Simulation summary

Q: What does r2SCAN meta-GGA give for substitutional Ti on the Si site paired with a C-on-Si antisite (TiSi–CSi) in 4H-CSi (4H polytype, charge -1, C1 symmetry, local vibrational mode: the 2nd highest of 5, mostly of atoms other than the defect's C, in a phonon gap)?
A: The proportion of the vibrational mode's kinetic energy localised on one carbon atom 1.66 Å from the defect's carbon is 0.44, the proportion of the vibrational mode's kinetic energy localised on one carbon atom 1.70 Å from the defect's carbon is 0.09, the proportion of the vibrational mode's kinetic energy localised on one carbon atom 1.69 Å from the defect's carbon is 0.06 and the fractional contribution of the defect's carbon atom to the kinetic energy of the mode is 0.05.

Task: estimate the r2SCAN meta-GGA result for substitutional Sn on the Ga site paired with substitutional O on the N site (SnGa–ON) in wurtzite GaN [P6₃mc] (charge 0, Cs symmetry, local vibrational mode: the only one, in a phonon gap).
Answer: fractional contribution of the defect's oxygen atom to the kinetic energy of the mode 0.24, higher of the kinetic energy distribution (KED) fractions for the 2 gallium atoms 1.91 Å from the defect's oxygen 0.13, kinetic energy fraction of the mode localized on the smaller contributor of the 2 Ga neighbors at 1.91 Å from the defect O 0.12, kinetic energy fraction of the mode localized on a Ga neighbor at 1.89 Å from the defect O 0.08 and angle between the c axis and the displacement of the defect O atom 69 deg